DFT results

Task: estimate the a dielectric-dependent hybrid + spin-orbit coupling result for AgNbO3/PbTiO3 on AgNbO3(001).
Answer: valence band step from PbTiO3 to AgNbO3 -0.256 eV, calculated bandgap of AgNbO3 2.26 eV and calculated bandgap of PbTiO3 2.46 eV

Task: estimate the r2SCAN+rVV10 with HSE06 band edges result for Fm-3m Au(111) on Cmcm La3TaO7(110) (remark: this method failed a lab check: a barrier's change between two metals on one substrate).
Answer: E_c − E_F at the interface 3.07 eV and E_F − E_v at the interface 1.86 eV

Q: What does r2SCAN+rVV10 give for tetragonal CuAl2(110) with an orthorhombic NiSi(001) overlayer?
A: The ideal work of separation (W_sep) is 2.63 J/m^2, the shortest interatomic distance across the interface is 2.38 Å and the work function of NiSi minus that of CuAl2 is 0.0711 eV.

Q: What does r2SCAN+rVV10 with HSE06 band edges give for 1L InSe/MoSi2(110) (remark: this method failed a lab check: a barrier's change between two contacts, against spectra)?
A: The E_c − E_F at the interface is 0.232 eV and the E_F − E_v at the interface is 2.18 eV.

Task: estimate the r2SCAN+rVV10 result for the Tl(0001)/anti-rutile-type Ti2N(101) interface.
Answer: separation work 1.92 J/m^2, work of adhesion W_ad (at most 2γ_metal) 0.938 J/m^2, contact angle 0 ° and film–substrate separation 2.09 Å

Q: What does r2SCAN+rVV10 give for η2-CuAl?
A: The work of adhesion to the MgO(001) surface from r2SCAN with the rVV10 van der Waals correction is 1.25 J/m^2.

Q: What does r2SCAN+rVV10 give for P213 RuSi(100) on Aea2 Si2CN4(100)?
A: The ideal work of separation (W_sep) is 1.62 J/m^2, the shortest interatomic distance across the interface is 1.83 Å and the potential step due to the interface dipole is -0.478 eV.

Q: What does HSE06 + spin-orbit coupling give for GaAs/In0.375Al0.25Ga0.375As on GaAs(001)?
A: The conduction band step from GaAs to In0.375Al0.25Ga0.375As is -0.0866 eV, the valence band step from In0.375Al0.25Ga0.375As to GaAs is -0.0152 eV, the calculated bandgap of GaAs is 1.30 eV and the calculated bandgap of In0.375Al0.25Ga0.375As is 1.20 eV.

Task: estimate the r2SCAN+rVV10 result for Pm-3m ScAl3(110) on P63/mmc NiAs(10-10).
Answer: ideal work of separation (W_sep) 2.31 J/m^2, shortest interatomic distance across the interface 2.47 Å and work function of ScAl3 minus that of NiAs -1.49 eV

Q: What does r2SCAN+rVV10 give for cubic YMg(100) with a hexagonal NbN(10-10) overlayer, lattice match 2?
A: The ideal work of separation (W_sep) is 2.67 J/m^2, the shortest interatomic distance across the interface is 2.18 Å and the work function of NbN minus that of YMg is 2.53 eV.

Task: estimate the DFT-r2SCAN result for the Al3Co/amorphous HfSiO4 interface (remark: a learned potential made the glass; this method failed a lab check: effective work function on HfO₂).
Answer: EWF 4.03 eV

Q: What does r2SCAN+rVV10 give for trigonal ZrTe2(0001) with a body-centered tetragonal In(101) overlayer?
A: The ideal work of separation (W_sep) is 0.540 J/m^2, the shortest interatomic distance across the interface is 3.14 Å and the work function of In minus that of ZrTe2 is -1.02 eV.